Simulation summary

At the r²SCAN+rVV10 level, the reaction H(g) + NH2* → NH* + H2(g) (abstraction by a radical) at a surface C atom on otherwise H-passivated diamond(001)-2×1 (H bonded to a neighbouring C, A = 1.01 nm² per cell) shows a zero-point correction to E_a from the adsorbed state of -0.09 eV, a difference in zero-point energy between the transition state and the separated reactants of -0.07 eV, a ΔZPE_ads before reaction of 0.02 eV and a ZPE correction to the reaction energy, separated reactants → separated products of -0.11 eV.
At the PBEsol ΔSCF on r²SCAN+rVV10 geometries level, an O atom (in CO; bonded to C; accepting an H bond from N) of reacted CO (turned into CH2NO (with NH2 from the slab, on Si)) on amorphous Si2N2O surface with NH2, OH and NH densities of 1.7, 3.4 and 3.4 nm⁻², respectively (adsorbate coverage of 0.85 per nm²) (remark: its lab check passed, but had no case like this; one small patch, and a learned potential made the glass; the surface is metastable, as it has a lower form; other products may be lower) shows an O 1s core-level binding energy (CLBE, from the surface's pre-adsorption vacuum level, aligned to one measured peak) of 536.28 eV and an O 1s chemical shift referenced to the substrate's own O 1s line of -0.07 eV.
According to DFT (r2SCAN), B bound to the Ir vacancy in IrO2 (space group P42/mnm) (B coordinated by 3 O) (remark: rough, from a coarse k-mesh) has a relaxation volume ΔV_rel of -4.4 Å^3.
According to PBEsol on HSE06 geometries, the Hf_Ge–H_i pair in α-quartz GeO2 (space group P3121) (charge 0, spin 1/2, about C1 symmetry, nucleus: O with 1 H at 0.98 Å, 1 Hf at 2.02 Å and 1 Ge at 2.18 Å, 2.18 Å from the atom with the most spin) (remark: this charge is never the stable one) has a ¹⁷O isotropic hyperfine coupling constant of -126 MHz, an A_dip(¹⁷O) (A∥ = A_iso + 2A_dip) of -22.2 MHz, an eQV_zz/h at the ¹⁷O nucleus of -5.36 MHz and an integrated spin magnetization in the atom's Voronoi volume of 0.145 electrons.
According to HSE06 on r²SCAN geometries, an O atom (bonded to 2 Ga and 2 Zn; to 1 Ga and 2 Zn without the defect; 2.39 Å from the defect) at an O vacancy holding two H (charge 0; as two H on metals; the missing O was bonded to 1 Ga and 3 Zn; nearest metals Zn at 1.7 Å, Zn at 2.0 Å, Ga at 2.3 Å, Zn at 2.9 Å and Ga at 3.2 Å) in amorphous indium gallium zinc oxide with an atomic ratio of In:Ga:Zn = 1:3:2 (remark: such values missed their lab check; a learned potential made the glass) has a C_Q(¹⁷O) of -1.43 MHz.
According to r²SCAN with half a core hole, an O atom (neighbours Ga at 1.95 Å (which has 4 O), Ga at 1.99 Å (4 O), Zn at 2.11 Å (5 O), In at 2.33 Å (5 O); 1.64 Å from the defect) at an O vacancy (charge +2; the missing O was bonded to 2 In, 1 Ga and 1 Zn; nearest metals Ga at 1.6 Å, Zn at 1.9 Å, In at 2.5 Å, In at 2.7 Å and In at 3.3 Å) in amorphous indium gallium zinc oxide with an atomic ratio of In:Ga:Zn = 2:1:2 (remark: such values missed their lab check; a learned potential made the glass; includes a lasting rearrangement of the glass) has an O K-edge NEXAFS onset shift referenced to the same atom without the defect of -1.11 eV and a centre-of-gravity shift of the O K-edge absorption spectrum with respect to the same atom in the defect-free cell of -0.32 eV.
At the r²SCAN with HSE06 band edges + a polaron self-interaction correction level, Sc on Y's site in YAG (Y3Al5O12) (space group Ia-3d) (remark: less sure for a partly filled d or f shell; the host's gap may be too narrow) shows a (0/+) charge transition level above the VBM of 0.93 eV and a (0/+) charge transition level below the CBM of 5.33 eV.
According to r²SCAN-D4/SMD//B3LYP-D4, the aqueous-phase F⁻ attack that cleaves the Si–N bond of the SiN_x model cluster Si(OH)3-NHSiH3 (with 6 extra explicit water molecules and 1 M etchant, via an associative route) (remark: this method missed its lab check; in ωB97M-V/SMD it lies below a neighboring minimum, so is no barrier from that side) has a free energy of the H-transfer transition state TS3 relative to the isolated reactants at 25 °C of 26.1 kJ/mol and a G(TS4) − G(separated reactants) for Si-N cleavage at 25 °C of 19.5 kJ/mol.
At the DFT (r2SCAN) level, one helium atom captured by a single vacancy in Ta (space group P42/mnm) (lowest in energy of the symmetry-distinct Ta sites, He–Ta coordination number 2) shows a He Bader charge of -0.12 e and a QTAIM atomic basin volume of He of 5.6 Å^3.
According to r²SCAN on HSE06 geometries, interstitial vanadium (V, which isn't a vacancy) in zinc-blende SiGe (space group F-43m) (an ordered alloy, charge 0, spin 1/2, about C3v symmetry, nucleus: Si with 4 Ge at 2.39 to 2.40 Å, 4.6 Å from the atom with the most spin, mean of 6 alike) (remark: the ground state is unsure) has an integrated spin magnetization in the atom's Voronoi volume of -0.004 electrons.
At the DFT (r2SCAN) level, Li on Zn's site next to N on O's site in InGaZnO4 (space group P2/m) (with its cations ordered, on the O site with 2 Ga + 2 Zn neighbours at a mean 2.03 Å, net spin 1 μB at charge +1 and 0 μB at charge 0) (remark: one charge is never the lowest (negative U); the spin is unsure; from an extrapolated curve; such barriers missed their lab check, and real ones can be far lower) shows an electron capture barrier from Marcus theory (initial charge state +1) of 0.00 eV, a classical activation energy for hole capture at charge 0, from the CC diagram of 0.04 eV and an activation barrier for capture of a hole at charge 0, Marcus model of 0.06 eV.
At the hybrid DFT (HSE06) level, Ga on Zn's site next to N on O's site in wurtzite ZnO (space group P63mc) (charge +1, spin 1/2, about Cs symmetry, nucleus: O with 4 Zn at 1.97 to 1.99 Å, 3.13 Å from the atom with the most spin, mean of 2 alike) shows a ¹⁷O HFC principal value A_ii (lowest in magnitude) of -2.41 MHz, an oxygen-17 hyperfine interaction tensor eigenvalue with the middle absolute value of -2.47 MHz, a ¹⁷O A-tensor eigenvalue of largest magnitude of -22.1 MHz and an A_iso^core(¹⁷O) of 5.49 MHz.
According to DFT (r2SCAN), an ordered alloy with manganese at a site fraction x = 1/8 on the gallium sublattice of GaAs (space group F-43m) (F-43m Ga7MnAs8 cell, zero net charge, (111)[11-2] shear deformation with all other strains free to relax) has a length of the most stretched Ga–As bond at 17.5% shear strain of 2.487 Å, a length of the most stretched Ga–As bond at 21% shear strain of 2.498 Å, a length of the most stretched Ga–As bond at 24.5% shear strain of 2.511 Å, a length of the most stretched Ga–As bond at 28% shear strain of 2.527 Å, a length of the most stretched Ga–As bond at 31.5% shear strain of 2.546 Å and a length of the most stretched Ga–As bond at 33.3% shear strain of 2.562 Å.
According to r²SCAN with a full core hole, an O atom (neighbours Ga at 1.80 Å (which has 4 O), Ga at 1.86 Å (5 O)) in amorphous In-Ga-Zn oxide (In:Ga:Zn = 2:3:1) (defect-free, quenched sample 4, 1 eV broadening, energy scale calibrated to ZnO's measured peak) (remark: such values missed their lab check; a learned potential made the glass) has a X-ray absorption onset E_onset at the O K edge (0.25 Mb criterion) of 531.76 eV, a spectral centroid E_c of the oxygen K-edge absorption in the range 528 to 548 eV of 538.56 eV, an energy of the 1st of 4 peaks in the oxygen K-edge X-ray absorption spectrum of 533.3 eV, an energy of the 2nd of 4 maxima in the oxygen K-edge X-ray absorption spectrum of 536.4 eV, an O K-edge XAS peak energy E_peak (3rd of 4) of 540.8 eV and a 4th peak energy in O K-XANES (of 4 peaks) of 545.6 eV.
At the HSE06 ΔSCF on r²SCAN geometries level, the Sc_Si–H_i pair in 4H-SiC (space group P63mc) (4H polytype, charge -2, on the Si site with 4 C at 1.88 to 1.89 Å, atom: Si with 4 C at 1.83 to 1.93 Å, 1.8 Å from the defect) (remark: such values missed their lab check; the frozen core may make Si's shifts 10 to 20% too large) shows a Si 2p binding energy shift with respect to the corresponding site in the pristine bulk of -0.97 eV and a Si 2p core-level binding energy shift relative to the average over Si sites in the perfect crystal of -0.99 eV.
According to PBEsol at r²SCAN's lattice, the Mg_Hf–Si_Hf pair in ordered Hf0.5Zr0.5O2 (space group Pc) (polar orthorhombic phase, Hf and Zr in alternate (001) planes, charge -2, C1 symmetry, local vibrational mode: the highest of 3, mainly a stretch of O-Si) (remark: its lab check passed, but had no case like this) has a harmonic wavenumber of 971 1/cm.
At the rev-vdW-DF2 level, the reaction Ru(chd)(CO)3* → Ru(chd)(CO)2* + CO* on Ru/Si-terminated CsCl-type RuSi(110) (chd: 1,3-cyclohexadiene) shows a TS Ru···C distance (bond cleavage) of 3.21 Å, a modulus of the imaginary harmonic frequency of the transition structure on a rigid slab of 154 1/cm, a net Bader charge on the adsorbate in the activated complex of -0.47 e and a zero-point energy correction to the forward activation energy of -0.04 eV.
According to hybrid DFT (HSE06), the Si_Zr–Ta_Zr pair in monoclinic ZrO2 (most favourable atomic arrangement for each defect charge) (remark: not checked against measurements) has a ΔV_rel (q = -1, E_F = E_V) of 3.0 Å^3, a relaxation volume in charge state -1 with the Fermi level at the conduction band minimum of 3.6 Å^3, a dE_f/dε_∥ ((001) biaxial strain, tension positive, charge state -1, E_F = E_VBM) of 19 meV/% and a strain derivative of the defect formation energy under uniaxial tension along [100], charge state -1, Fermi level at the VBM of -100 meV/%.
According to RPBE on r²SCAN geometries, dissolved Ta in OsAl (space group Pm-3m) (rich limits set by the pure elements or spontaneous vacancies, ignoring other compounds) (remark: the same calculation in r2SCAN missed its lab check; this route is in doubt) has an equilibrium activation energy for diffusion by the Os vacancy mechanism, relative to its most stable site (Os-rich limit) of 5.47 eV and an equilibrium activation energy Q for diffusion via Os vacancies in the Al-rich limit, measured from its lowest-energy site of 3.29 eV.
At the transition-state theory on r²SCAN+rVV10 level, a single Al adatom on monolayer 1T-HfSe2 (remark: this method missed its lab check on barriers; may depend on the cell and k-mesh; only a scale, as the barrier is under 3 kT) shows a hop frequency per pathway in the easiest direction at 400 °C of 1.6e+11 s⁻¹.
At the rev-vdW-DF2 level, the Mo–(CH3)3CN bond scission step Mo((CH3)3CN)2(N(CH3)2)2* → Mo((CH3)3CN)(N(CH3)2)2* + (CH3)3CN* on an Mo(321) surface carrying 5.4 Si atoms nm⁻² (surface cell area 1.67 nm²) (remark: this method missed its lab check on clean surfaces' barriers) shows an activation barrier relative to the adsorbed reactant of 0.79 eV and an E_a,app (from the gas-phase reactant) of -2.10 eV.
At the DFT (r2SCAN) level, migration of Hf along a Σ3 [1-10](111) symmetric tilt grain boundary in fcc-Cu (remark: this method missed its lab check) shows an energy change on segregation from the lowest-energy site in bulk Cu (negative if energetically favourable) of 0.05 eV.
At the r²SCAN+rVV10 level, the reaction O-H* + Si(OEt)4 + MeNH2 → O-Si(OEt)3* + EtOH + MeNH2 (first ligand exchange) on hydroxylated α-cristobalite SiO2(101) (single silanols, 4.9 OH/nm²) (1.63 nm² supercell) (remark: not checked against measurements) shows a ΔE_coads, both molecules before reaction, negative if bound of -2.14 eV, a reaction energy after byproduct desorption, relative to the separated reactants of -0.77 eV, a ΔE from infinitely separated reactants to infinitely separated products for the best of the sites tested of -1.08 eV, a reaction energy ΔE from non-interacting reactants to adsorbed products, desorption not included of -2.49 eV and an E_des, both gas-phase products of 1.72 eV.
At the r²SCAN+rVV10//rev-vdW-DF2 level, the surface reaction PtF6* → PtF5* + F* over PtSi(011), Si-terminated, axes b < a < c, with a preadsorbed Si density of 15.8 per nm² (surface cell area 1.58 nm²) (remark: the same calculation in rev-vdW-DF2 missed its lab check on clean surfaces' barriers; the surface itself rearranges; the layer rearranges into a lower form than its reference; the search may have missed a lower arrangement of the layer; no saddle, as the path falls straight to the products; a reactant or product has no intact minimum; further bonds break past the saddle) shows a maximum energy along the proposed reaction path, relative to the gas-phase reactant of -8.03 eV.
According to r²SCAN+rVV10//rev-vdW-DF2, scission of surface-bound Al(CH3)3 into surface-bound Al(CH3)2 and CH3 on Co(0001) (remark: the same calculation in rev-vdW-DF2 missed its lab check; it probably has a faster way to split; an earlier saddle may be higher; a reactant or product has no intact minimum; further bonds break past the saddle) has an E_a,app (from the gas-phase reactant) of -1.51 eV.
According to ωB97X-D3(BJ), gaseous ScCp2H⁻ (doublet, anion of: bis(cyclopentadienyl)hydridoscandium) has a length of the shortest bond between central Sc and ligand C of 2.487 Å, a maximum centre-to-ligand Sc–C distance of 2.548 Å, a centre-to-ligand Sc–H distance of 1.960 Å, a centroid–Sc–centroid angle of the Cp rings of 137 degrees, a narrowest Cp-Sc-H angle of 111 degrees and a ∠(Cp–Sc–H)_max of 112 degrees.
According to DFT (r2SCAN), O bound to the N vacancy in Ta5N6 (space group P63/mcm) (O with 5 Ta and 1 N neighbors, including N vacancy formation, chemical potentials from gaseous O2 for O and the pure element for N) (remark: not checked against measurements; the real crystal is probably full of vacancies, unlike this ideal one) has a heat of solution without zero-point correction of -1.27 eV and a heat of solution with zero-point correction of -1.24 eV.
At the harmonic transition-state theory on RPBE//rev-vdW-DF2 level, CH3CH(CH3)OH(a) → CH3CH(CH3)O(a) + H(a) on the Ru(0001) surface with a preadsorbed oxygen density of 9.8 atoms/nm² (surface cell area 1.02 nm²) (remark: any barrier to entering the layer is left out; may be too fast, as any rise to the separated fragments isn't counted) shows a base-10 logarithm of the reaction probability per incident gas molecule at 300 °C, if not blocked by the layer of -12.6.
According to HSE06 on r²SCAN geometries, wurtzite CdSe (P63mc) with Al on 2.78% of the Cd sites (4.9×10²⁰ cm⁻³) (periodic array of neutral dopants, at the undoped r2SCAN+rVV10 lattice, no spin-orbit coupling) (remark: this method missed its lab check) has an absorption-edge blueshift of the pristine host in the rigid-band approximation (RBA) at equivalent electron doping of 1.262 eV, a rigid-band conductivity effective mass of the pure host at the same free-electron density of 0.315 mₑ and an unscreened Drude plasma frequency of the pure host with equivalent rigid-band electron doping of 1.46 eV.
At the r²SCAN on r²SCAN+rVV10 geometries level, an O atom (in C9H21O3Ti; bonded to C and Ti, and to Hf of the surface) of the adsorbed product of the step O-H* + Ti(OiPr)4 → O-Ti(OiPr)3* + iPrOH on OH-terminated m-HfO2(001) (7.6 bridging OH nm⁻²) (adsorbate coverage of 0.95 per nm²) (remark: the product may have lower forms) shows a ground-state QTAIM charge of O of -1.21 e, a Bader charge of O with the core hole (hole charge included) of -0.73 e and a Bader electrons gained by the adsorbate upon core-hole creation (overestimates the charge transfer) of 0.22.
According to DFT (r2SCAN), an O atom (bonded to 3 Ga; 3.06 Å from the defect) (the lower in coupling of 2 such) at an O vacancy (charge 0; the missing O was bonded to 1 In and 2 Ga; nearest metals In at 1.8 Å, Ga at 1.8 Å, Ga at 3.0 Å, Ga at 3.1 Å and Ga at 3.5 Å) in amorphous In-Ga mixed oxide with a molar In-to-Ga ratio of 1:5 (remark: such values missed their lab check; a learned potential made the glass) has a C_Q(¹⁷O) of 4.56 MHz and an EFG asymmetry parameter η of 0.74.
According to ωB97M-V/SMD//B3LYP-D4 with no outer waters, the aqueous conversion of [RuO(SO4)(H2O)4] (octahedral, triplet, ligand bound by 1 sulfuryl O) to [Ru(SO4)(OH)2(H2O)3] (octahedral, singlet, ligand bound by 1 sulfuryl O) (balanced by liquid water; ligand, in any protonation state: sulfate) (remark: not checked against measurements) has a standard Gibbs free energy change at 25 °C of 22.1 kJ/mol.